Within r2SCAN+D4+SOC, the (010) surface of Cd3S2Te in Fdd2 (6.4 Å film) (remark: doubtful: it includes the strain energy of another functional's geometry) is found to have a surface energy σ of 0.4 J m-2. Within PET-OMAD-S (machine-learned potential), Rb2AgTaS4 (010) in Fddd (10.1 Å film) is found to have a surface energy σ of 0.2 J m-2. Within SevenNet-0 (machine-learned potential), the (10-10) surface of Hf3PtAl3Ge2 in P-62m (11.7 Å film) is found to have a surface energy σ of 1.4 J m-2. Within PET-OMat-S (machine-learned potential), the (110) surface of Nb2Al3 in C2/m (9.7 Å film) is found to have a surface energy σ of 2.1 J m-2. Within PET-OMAD-S (machine-learned potential), La3Au2Si4 (110) in C2/m (7.9 Å film) is found to have a surface energy σ of 1.0 J m-2. The (001) surface of YCu3P2 in C2/m (6.3 Å film) was studied in HSEsol (remark: doubtful: it includes the strain energy of another functional's geometry), where its surface energy σ equals 1.0 J m-2. SrCu2As2 (100) in P4/nmm (10.6 Å film) was studied in HSE12s (remark: doubtful: it includes the strain energy of another functional's geometry), where its surface energy σ equals 0.8 J m-2. Within HSE06, SrNbO3 (100) in Pnma (8.5 Å film) (remark: doubtful: it includes the strain energy of another functional's geometry) is found to have a surface energy σ of 1.3 J m-2. HfMnIrRh (110) in F-43m (4.4 Å film) was studied in HSE06 (remark: doubtful: it includes the strain energy of another functional's geometry), where its surface energy σ equals 2.1 J m-2. Within PBEsol, Fe3Co2Ni3 (110) in P4mm (5.2 Å film) is found to have a surface energy σ of 2.8 J m-2. Within HSEsol, RbScHgBr6 (11-20) in P312 (3.5 Å film) (remark: doubtful: it includes the strain energy of another functional's geometry) is found to have a surface energy σ of 0.1 J m-2. CaPt2AlSi (100) in P4/nmm (8.3 Å film) was studied in PBEsol, where its surface energy σ equals 1.3 J m-2.